DFT results

We ran HSE06 on r²SCAN+rVV10 geometries on a 6-layer stack of BN in Ab Ca Ab Ca Ab Bc stacking (sites labeled bottom to top, uppercase for anions and lowercase for cations) (remark: not checked against measurements) and found that its share of the CBM partial charge density in layer 5 from the bottom is 36 % and its share of the CBM partial charge density in layer 6 from the bottom is 31 %.

We ran HSE06 on r²SCAN+rVV10 geometries on a 6-layer stack of WS2 in AbA BcB CaC AbA CaC BcB stacking (sites lettered from the bottom, anions in capitals) (remark: not checked against measurements) and found that its share of the CBM partial charge density in layer 5 from the bottom is 0.00 % and its share of the CBM partial charge density in layer 6 from the bottom is 0.00 %.